First-principles data

Crystal, Symmetry, System, Functional, Remark, log10 of the diffusion coefficient in m²/s at 100 °C, log10 of the diffusion coefficient in m²/s at 400 °C, log10 of the diffusion coefficient in m²/s at 800 °C, "Effective activation energy of diffusivity, −kB d(ln D)/d(1/T), at 400 °C [eV]", log10 of the diffusion pre-exponential factor D0 (m²/s) at 400 °C
tetragonal Al3Ti, "I4/mmm, #139", "diffusion of interstitial B, direction of minimum diffusion coefficient: [001]", PBEsol + harmonic transition-state theory on rescaled r²SCAN geometries and vibrations, not checked against measurements, -30.4, -19.1, -13.9, 1.87, -5.1